First-principles data

Formula  Symmetry  Case  Method  Remark  Hole effective mass (harmonic mean over directions) [m₀]
Mg₂ZnSi₃N₆  Cm  -  PBE+D3(BJ)  doubtful  0.799
WMoS₂Se₂  Cm  free-standing 2D crystal, 3L  PBE+D3(BJ)  -  0.944